{"compound": "amorphous HfO2 with 6.7 OH/nm²", "system": "reaction MoO2Br2 → MoO2Br* + Br*, surface cell area 1.19 nm², p = 10 Pa", "method": "transition-state theory on optB88-vdW//r2SCAN+rVV10", "remark": "r2SCAN+rVV10 missed its lab check on sticking probabilities; a lower path may exist; one patch of a glass that a learned potential made; other bonds change too; the saddle may be that of another motion; with estimated vibrations", "log10(k/s⁻¹) from the adsorbed state at 250 °C": 7.6}
{"compound": "hydroxylated monoclinic ZrO2(-111), with 4.5 bridging OH per nm²", "system": "reaction [C2H3O2]* + MoO2Cl2 → Cl* + [C2H3O2]MoO2Cl* at a full inhibitor layer of acetic acid (bound by AcOH + OH* → C2H3O2* + H2O; 4.5 per nm²), less one molecule per cell,, 1.33 nm² cell, gas at 10 Pa", "method": "transition-state theory on optB88-vdW//r2SCAN+rVV10", "remark": "not checked against measurements; from a constrained structure, not a true saddle; the constraint may raise the top; with estimated vibrations", "log10(k/s⁻¹) from the adsorbed state at 400 °C": 0.4}
{"compound": "amorphous Al2O3 with 7.2 OH/nm²", "system": "reaction SiH3Me → SiH2Me* + H* (SiH3Me = methylsilane), surface cell area 1.11 nm², p = 10 Pa", "method": "transition-state theory on rev-vdW-DF2//r2SCAN+rVV10", "remark": "this method missed its lab check on sticking probabilities; includes a surface proton's move; one patch of a glass that a learned potential made; the slab has a lower form; with estimated vibrations", "log10(k/s⁻¹) from the adsorbed state at 250 °C": 1.1}
{"compound": "clean W(110)", "system": "reaction Hf(MeCp)2Me(OMe) → Hf(MeCp)2(OMe)* + Me* (Hf(MeCp)2Me(OMe) = methoxo(methyl)bis(methylcyclopentadienyl)hafnium), surface cell area 1.13 nm², p = 10 Pa", "method": "transition-state theory on rev-vdW-DF2//r2SCAN+rVV10", "remark": "this method missed its lab check on sticking probabilities; a lower path may exist; crowded by its periodic images; the adsorbed molecule has a nearly broken bond; the saddle may be that of another motion", "log10(k/s⁻¹) from the adsorbed state at 250 °C": 12.3}
{"compound": "clean Mo(110)", "system": "reaction Mo(NtBu)2(NMe2)2 → Mo(NtBu)(NMe2)2* + NtBu* (Mo(NtBu)2(NMe2)2 = bis(tert-butylimido)bis(dimethylamido)molybdenum) at a full inhibitor layer of bis(dimethylamino)dimethylsilane (bound by SiMe2(NMe2)2 → SiC6H17N2* + ½ H2; 2.0 per nm²), surface cell area 1.54 nm², p = 10 Pa", "method": "transition-state theory on optB88-vdW//r2SCAN+rVV10", "remark": "not checked against measurements; from a constrained structure, not a true saddle; its electronic state is in doubt; with estimated vibrations", "log10(k/s⁻¹) from the adsorbed state at 250 °C": -50.1}
{"compound": "amorphous SiO2 with 4.1 OH/nm²", "system": "reaction Ru(dmbd)(CO)3 → Ru(dmbd)(CO)2* + CO (Ru(dmbd)(CO)3 = tricarbonyl(2,3-dimethylbutadiene)ruthenium) at a full inhibitor layer of trimethoxy(propyl)silane (bound by Si(nPr)(OMe)3 + H* → SiC5H13O2* + CH4O; 2.8 per nm²), surface cell area 1.45 nm², p = 10 Pa", "method": "transition-state theory on ωB97M-V//r2SCAN+rVV10", "remark": "not checked against measurements; from a constrained structure, not a true saddle; one patch of a glass that a learned potential made; the slab has a lower form; with estimated vibrations", "log10(k/s⁻¹) from the adsorbed state at 250 °C": -33.9}
{"compound": "clean Ru(0001)", "system": "reaction [C6H17N2Si]* + Ta(NMe2)5 → NMe2* + [C6H17N2Si]Ta(NMe2)4* (Ta(NMe2)5 = pentakis(dimethylamido)tantalum) at a full inhibitor layer of bis(dimethylamino)dimethylsilane (bound by SiMe2(NMe2)2 → SiC6H17N2* + ½ H2; 1.9 per nm²), less one molecule per cell,, surface cell area 1.57 nm², p = 10 Pa", "method": "transition-state theory on rev-vdW-DF2//r2SCAN+rVV10", "remark": "not checked against measurements; a structure isn't fully relaxed; from a constrained structure, not a true saddle; with estimated vibrations", "log10(k/s⁻¹) from the adsorbed state at 250 °C": -20.1}
{"compound": "amorphous Si3N4 with 4.3 NH2 and 4.3 NH per nm²", "system": "reaction N-H* + HfCp(NMe2)3 → N-Hf(C5H5)(NMe2)2* + HNMe2 (HfCp(NMe2)3 = (cyclopentadienyl)tris(dimethylamido)hafnium) at a full inhibitor layer of butylamine (bound by BuNH2 → C4H11N*; 1.7 per nm²), less one molecule per cell,, 1.16 nm² cell, gas at 10 Pa", "method": "transition-state theory on rev-vdW-DF2//r2SCAN+rVV10", "remark": "not checked against measurements; its edge-sharing tetrahedra may be unusually reactive; one patch of a glass that a learned potential made; the slab has a lower form; with estimated vibrations", "log10(k/s⁻¹) from the adsorbed state at 250 °C": 0.9}
{"compound": "clean Cu(111)", "system": "reaction SiMe(NMe2)3 → SiMe(NMe2)2* + NMe2* (SiMe(NMe2)3 = tris(dimethylamino)(methyl)silane), surface cell area 0.88 nm², p = 10 Pa", "method": "transition-state theory on optB88-vdW//r2SCAN+rVV10", "remark": "r2SCAN+rVV10 missed its lab check on sticking probabilities; crowded by its periodic images; with estimated vibrations", "log10(k/s⁻¹) from the adsorbed state at 250 °C": 0.1}
{"compound": "Si(100)-2×1:H, with a single H on every dimer atom", "system": "reaction Ru(tmm)(CO)3 → Ru(tmm)(CO)2* + CO (Ru(tmm)(CO)3 = tricarbonyl(trimethylenemethane)ruthenium) at a full inhibitor layer of butylphosphonic acid (bound by BuPO3H2 + H* → PC4H10O3* + H2; 5.1 per nm²), less one molecule per cell,, surface cell area 1.18 nm², p = 10 Pa", "method": "transition-state theory on optB88-vdW//r2SCAN+rVV10", "remark": "not checked against measurements; from a constrained structure, not a true saddle; with estimated vibrations", "log10(k/s⁻¹) from the adsorbed state at 250 °C": -45.3}
{"compound": "bare TiN(100)", "system": "reaction MoO2Cl2 → MoO2Cl* + Cl* at a full inhibitor layer of CF3COOH (bound by CF3COOH → C2O2F3* + ½ H2; 5.6 per nm²), 1.78 nm² cell, gas at 10 Pa", "method": "transition-state theory on optB88-vdW//r2SCAN+rVV10", "remark": "not checked against measurements; a higher saddle may lie on the way; its electronic state is in doubt; with estimated vibrations", "log10(k/s⁻¹) from the adsorbed state at 400 °C": -12.4}
{"compound": "amorphous TiO2 with 4.1 OH/nm²", "system": "reaction Ru(acac)3 → Ru(acac)2* + acac* (Ru(acac)3 = tris(acetylacetonato)ruthenium), surface cell area 1.46 nm², p = 10 Pa", "method": "transition-state theory on optB88-vdW//r2SCAN+rVV10", "remark": "r2SCAN+rVV10 missed its lab check on sticking probabilities; a lower, reacted state exists; one patch of a glass that a learned potential made; with estimated vibrations", "log10(k/s⁻¹) from the adsorbed state at 250 °C": -1.3}